At the PBEsol on r²SCAN+rVV10 geometries level, an orthorhombic (Pca2_1) ZrO₂(001) ferroelectric capacitor with W(110) electrodes at zero bias (8 cation planes thick, bcc W strained to fit the film, abrupt single-domain model, polarization counted from cubic fluorite, with 1/2 O removed and 1/2 F added for each outermost cation at its top interface, polarized away from the top interface) (remark: not checked against measurements) shows an out-of-plane electric field in the film (negative if it opposes the polarization) of 2.8 MV/cm.